{"formula": "oxygen vacancy with 2 neighboring O replaced by 2 N near the interface between amorphous SiO2 and amorphous InGaZnO4 (model 2)", "case": "distance from interface 1 into the amorphous InGaZnO4: 3.2 Å", "xc": "HISS", "remark": "one site in one model; the glass itself may hold the carrier; a nearby site is lower; a lower state of another sort isn't counted; the defect moves or rebonds away from this site; includes a wider rearrangement of the stack; an unsure charge correction; the same calculation in HSE06 missed its lab check", "+4/0 trap level above the valence band edge of amorphous InGaZnO4 [eV]": 2.88}